Simulation summary

Task: estimate the optB86b-vdW on r²SCAN geometries result for substitutional rhenium on the vanadium site in V$_{2}$N (divanadium nitride) in P$\bar{3}$1m (remark: not checked against measurements).
Answer: Re impurity formation energy, referenced to bulk Re and bulk V 1.70 eV

Task: estimate the r²SCAN on HSE06 geometries result for C on O's site next to Zr on Hf's site in monoclinic HfO2 in P21/c (charge +1, spin 1/2, on the O site with 3 Hf at a mean 2.08 Å, about C1 symmetry, nucleus: Hf with 6 O at 2.07 to 2.25 Å and 1 C at 2.21 Å, 2.21 Å from the atom with the most spin).
Answer: spin density integrated over the atom's Voronoi cell 0.014 electrons

Task: estimate the r²SCAN+rVV10 result for the etch step *SnBr2 + HBr(g) → *SnBr2-Br + H (on 1 O) (HBr splitting its H-Br bond; once the site has reacted with 2 HBr) on pristine rutile SnO$_{2}$(110) (A$_{cell}$ = 1.29 nm²) (remark: not checked against measurements; a surface atom is also pulled from its site; other bonds change too; sensitive to the slab's thickness; the product isn't quite the equation's).
Answer: energy of reaction (infinitely separated reactants to product) -2.63 eV

Q: What does DD-PBE0 on HSE06 geometries give for substitutional zinc on the yttrium site in cubic yttrium sesquioxide in Ia$\bar{3}$ (charge +2, spin 3/2, on the Y site with 6 O at a mean 2.28 Å, about C3 symmetry, nucleus: Zn with 3 O at 1.94 Å, part of the defect, 2.91 Å from the atom with the most spin) (remark: a lower, rearranged state exists; the ground state is unsure)?
A: The ⁶⁷Zn quadrupolar coupling constant C$_{Q}$ is 60.4 MHz and the spin density integrated over the atom's Voronoi cell is -0.005 electrons.

Q: What does r²SCAN-D4/SMD//B3LYP-D4 give for Ti–O bond cleavage in Ti(OH)$_{3}$-OTi(OH)$_{3}$ (a cluster model of TiO$_{2}$) by H$_{2}$PO$_{4}$⁻ in aqueous solution (explicit solvation by 3 further H2O, 1 mol dm⁻³ etchant, mechanism in which the metal first coordinates the new ligand) (remark: this method missed its lab check; includes the metal's uptake of water; the metal may hold too few waters; forms with a further bridge, which can be much lower, were left out)?
A: The ΔG(INT) relative to isolated reactants (bond unbroken, new metal-bound group other than H₂O, T = 25 °C) is -48.5 kJ/mol and the relative free energy of TS2 at 25 °C (Ti-O cleavage, separated reactants taken as zero) is 4.4 kJ/mol.

Q: What does rev-vdW-DF2 give for subsurface hydrogen occupying an interstitial position in Sc-terminated ScSi(010) (axes c < a < b, the most weakly bound atom of an adsorbed layer of 10.3 H atoms/nm² (6 per cell), with the others left on the surface, most stable site up to 2.15 Å deep)?
A: The Δz of H from the topmost clean-surface atoms (positive outward) is -1.81 Å, the shortest H–Si distance is 1.86 Å, the shortest H–Sc distance is 1.99 Å, the r(H···H) to the closest other H in the layer is 3.42 Å and the atoms-in-molecules (AIM) charge of hydrogen is -0.63 e.

Task: estimate the rev-vdW-DF2 result for CH$_{3}$CH$_{2}$OH(ads) → CH$_{3}$CHOH(ads) + H(ads) on Mo(110) at a (CH$_{3}$)$_{3}$CN precoverage of 2.9 nm⁻² (slab cell with a surface area of 1.75 nm²) (remark: not checked against measurements).
Answer: reaction energy for separately adsorbed reactants and products -0.46 eV

Task: estimate the DFT (r2SCAN) result for RuO$_{2}$ (ruthenia) in P4$_{2}$/mnm (rutile-type, (010)[001] shear, all other stress components relaxed) (remark: run without spin, though a magnetic state lies lower at the highest stress; past the first instability in r2SCAN).
Answer: strain energy at 26.2% shear strain 262.4 meV atom⁻¹ and strain energy at 27.1% shear strain 281.4 meV atom⁻¹

Task: estimate the PBE0-D3(BJ)//ωB97X-D3(BJ) result for the gas-phase protolysis Ru(C2H5)Cp(CO)2 + H2O2 → Ru(OOH)Cp(CO)2 + C2H6 (remark: the same calculation in ωB97M-V missed its lab check on activation energies).
Answer: enthalpy of the singlet transition state for step 1 of 2 relative to the separated reactants at 298 K 151.9 kJ/mol

Q: What does r²SCAN on r²SCAN+rVV10 geometries give for a surface N atom (bonded to 5 Ti, and to In of the adsorbate; 0.1 Å below the adsorbate-free surface's top heavy atom) beside the adsorbed product of the step InMe3 → InMe2* + Me* on bare TiN(100) surface (adsorbed at a surface density of 0.86 × 10¹⁴ per cm²) (remark: the product may have lower forms)?
A: The ground-state QTAIM charge of N is -1.75 e and the final-state partial charge on N from Bader analysis, including the charge of the core hole is -1.47 e.

Task: estimate the ωB97M-V//ωB97X-D3(BJ) result for the gas-phase oxidative addition Mo(C6H6)(CO)2 + CH4 → MoH(C6H6)(CH3)(CO)2 (remark: this method missed its lab check on activation energies; part of the path wasn't followed, so the barrier may be higher).
Answer: singlet TS enthalpy relative to isolated reactants (T = 298 K) 36.9 kJ/mol

Q: What does rev-vdW-DF2 give for an ordered monolayer of the carboxylic acid C12H22O2 (R-COOH → RCOO* + ½ H2, R = undec-10-enyl) on bare Ta(110) substrate (4.35 molecules per square nanometre, with 1 in the computational cell) (remark: not checked against measurements)?
A: The substrate work function before coating is 4.98 eV.

Q: What does r²SCAN ΔSCF on r²SCAN+rVV10 geometries give for a C atom (in a molecule with no bond to the surface; bonded to 3 H and C; one of 3 alike) of intact adsorbed AsEt3 on α-cristobalite SiO$_{2}$(101) slab with single (Q3) silanols at a coverage of 4.9 nm⁻² (adsorbed at a surface density of 0.61 × 10¹⁴ per cm²) (remark: its lab check passed, but had no case like this)?
A: The BE(C 1s) relative to E$_{vac}$ of the surface prior to adsorption (single-line experimental calibration) is 290.15 eV.

Task: estimate the rev-vdW-DF2 result for CH3C(CH3)NCHCH adsorbed on Al-terminated NiAl(100).
Answer: net atoms-in-molecules (AIM) charge of the adsorbate -2.18 e, work function change upon adsorption at one adsorbate per 1.0 nm² -0.98 eV and highest harmonic vibrational frequency of the adsorbate 3038 cm^-1

Task: estimate the LAK on r²SCAN geometries result for a Ga atom (neighbours O at 1.83, 1.85, 1.86 and 1.88 Å; nearest metal Zn at 3.01 Å; 6.36 Å from the defect) at an O vacancy holding one H (charge 0; as H on metal; the missing O was bonded to 2 Ga and 2 Zn; nearest metals Zn at 1.8 Å, Ga at 2.1 Å, Zn at 2.6 Å, Ga at 2.8 Å and Zn at 3.1 Å) in a-GaZnO (Ga:Zn = 1:1) (remark: a learned potential made the glass; it may ionize in a larger cell; this form is never the stable one in HSE06).
Answer: local s spin magnetization inside the PAW sphere 0.003 electrons, l = 1 projected spin population in the atom's PAW augmentation sphere -0.001 electrons and local d spin magnetization in the PAW sphere 0.000 electrons

Task: estimate the r²SCAN+rVV10 result for the band of the bend of SiH bonded to three Si (4 modes per cell) at the reacting site after the step SiH3CH3(g) → SiH3* + CH3* (at two bonded surface atoms (bare Si and bare Si)) on (110)-oriented silicon with hydrogen surface termination outside the reaction site (1.3 nm² per periodic cell) (remark: the product may have lower forms).
Answer: intensity-weighted ⟨ν̃_harm⟩ 628 cm^-1 and harmonic band position after H → D exchange 474 cm^-1

Q: What does G0W0@ωB97X-D3(BJ)//ωB97X-D3(BJ) give for gaseous RhCp(NH3) (name: ammine(cyclopentadienyl)rhodium) (remark: not checked against measurements)?
A: The negative of the energy of occupied level 19 relative to vacuum, counted from the highest, degenerate levels grouped is 29.0 eV.

Task: estimate the DD-PBE0 on HSE06 geometries result for a defect pair of substitutional carbon on the oxygen site and substitutional germanium on the gallium site in monoclinic gallium sesquioxide (charge 0, spin 1/2, on the Ga site with 4 O at a mean 1.84 Å and the O site with 3 Ga at a mean 1.87 Å, about C1 symmetry, nucleus: O with 3 Ga at 1.85 to 1.94 Å, 2.96 Å from the atom with the most spin).
Answer: Fermi contact hyperfine coupling a$_{iso}$ of ¹⁷O -11.5 MHz, anisotropic part b of the ¹⁷O hyperfine interaction (A∥ = a$_{iso}$ + 2b) -4.58 MHz, oxygen-17 quadrupole coupling constant (QCC) 6.62 MHz and spin density integrated over the atom's Voronoi cell 0.031 electrons

Task: estimate the hybrid DFT (HSE06) result for substitutional gold on the germanium site in argutite (germanium(IV) oxide) (charge -1, spin 1, about D2h symmetry, nucleus: Ge with 6 O at 1.81 to 1.92 Å, 3.47 Å from the atom with the most spin, mean of 4 alike) (remark: the isotropic part lacks core polarization).
Answer: ⁷³Ge hyperfine principal value A$_{1}$ (ordered by increasing magnitude) -3.01 MHz, ⁷³Ge A-tensor principal component (second largest in magnitude) -3.04 MHz and principal component of A(⁷³Ge) with the largest absolute value -3.62 MHz

Q: What does DFT (r2SCAN) give for an O atom (bonded to 4 In; to 3 In without the defect; 2.89 Å from the defect) at interstitial H (charge -1; as H on metal; nearest metals Zn at 1.8 Å, In at 2.0 Å, In at 3.3 Å, In at 3.3 Å and In at 3.4 Å) in amorphous In-Zn oxide (In:Zn = 5:1) (remark: such values missed their lab check; a learned potential made the glass; usually not the lowest form at this charge)?
A: The ¹⁷O NMR quadrupolar coupling parameter C_Q is 3.14 MHz and the electric-field-gradient (EFG) asymmetry η is 0.40.

Task: estimate the DFT (r2SCAN) result for bromine at an interstitial site in Ti$_{2}$N (dititanium nitride) in P4$_{2}$/mnm (most favorable position, Br surrounded by 8 Ti and 4 N atoms).
Answer: nearest Br–Ti separation 2.34 Å, nearest Br–N separation 2.70 Å and distance from Br to the nearest ideal Ti lattice site 1.93 Å

Q: What does optB88-vdW//rev-vdW-DF2 give for SiH$_{3}$Cl* → SiH$_{3}$* + Cl* on NiSi(111) (Ni/Si-terminated) with 1.3 nm⁻² of preadsorbed N,N'-diisopropylacetamidinate (1.54 nm² cell, iPr-amd: N,N'-diisopropylacetamidinate) (remark: not checked against measurements; an adsorbed state may be short-lived)?
A: The reaction energy for separately adsorbed reactants and products is -1.08 eV.

Q: What does DD-PBE0 on HSE06 geometries give for Mg on Al's site next to Mg on Al's site in wurtzite AlN in P63mc (charge 0, spin 1, about Cs symmetry, nucleus: Al with 4 N at 1.86 to 1.90 Å, 1.87 Å from the atom with the most spin, mean of 2 alike) (remark: the isotropic part lacks core polarization)?
A: The a$_{iso}$(²⁷Al) is -13.4 MHz and the b(²⁷Al) = (A$_{∥}$ − A$_{iso}$)/2 is 0.45 MHz.

Q: What does B2GP-PLYP-D3(BJ)//ωB97X-D3(BJ) give for gaseous CrO2(OiPr)2 (name: diisopropoxodioxochromium) (remark: not checked against measurements; the double hybrid and the other functionals disagree; spin-contaminated; the ion is at best metastable)?
A: The adiabatic IE is 12.52 eV.